Calculated properties

formula; space group; case; functional; remark; result
InCoTiSe₃; P2₁/m, No. 11; point defect Coᵢ⁰, 36-atom supercell, referenced to the pure elements; DFT-HSE06; doubtful: it includes the strain energy of another functional's geometry; E_f 0.22 eV
HfZrTa₂Si₂; I4mm, No. 107; (100) surface plane, 5.7-Å-thick slab; DFT-r2SCAN; -; electronic density of states near the Fermi level (within about 0.2 eV) 1.036 states/eV per atom
LiBa₂AlS₄; P2₁/m, No. 11; point defect Br_S (site 1 of 3), substitution level 1/16; DFT (LDA); -; "calculated largest energy gap near the Fermi level 2.187 eV; calculated energy gap between occupied and unoccupied states 0.000 eV"
Ag₂PdO₂; C2/m, No. 12; (110) surface plane, 8.5-Å-thick slab; DFT-HSE06; -; valence band maximum below the vacuum level 6.03 eV
La₂RuIr₃; P6₃/mmc, No. 194; (101̄0) surface plane, 9.4-Å-thick slab; DFT-PBEsol; -; surface energy per unit area 1.78 J m⁻²
Ga3Al2N4P; Cm; neutral Al-on-Ga antisite (site 1 of 3), 30-atom cell; HSEsol; -; "calculated largest energy gap near the Fermi level 1.237 eV; calculated energy gap between occupied and unoccupied states 1.237 eV"
TaCu₂Al; P4mm, No. 99; (110) surface plane, 9.9-Å-thick slab; r2SCAN+SOC; -; calculated band-gap energy 0.00 eV
SrAg₂Te₂; C2/c, No. 15; (001) surface plane, 13.5-Å-thick slab; HISS; -; conduction band minimum below the vacuum level 3.21 eV